DFT results

| compound | symmetry | theory | remark | energy relative to the P42/mmc phase [meV per atom] |
|---|---|---|---|---|
| PdO | F-43m | TPSS | doubtful: it includes the strain energy of another functional's geometry | 688.9 |